Ni (111)/TiSi (001) was studied in r2SCAN+rVV10, where its equilibrium interfacial distance d_0 equals 1.67 angstrom.
Au (111)/LaAlO3 (11−20) was studied in r2SCAN+rVV10 with HSE06 band edges, where its φ_Bn equals 2.12 eV.
Within r2SCAN+rVV10 with HSE06 band edges, the Co (10-10)/1L-h-BN contact is found to have a φ_Bn of 2.604 eV and a φ_Bp of 3.017 eV.
Within DFT-r2SCAN, the ScCu2Ga–4H-SiC (000-1) interface is found to have an interfacial energy per unit area (γ_int) of 0.97 J m⁻².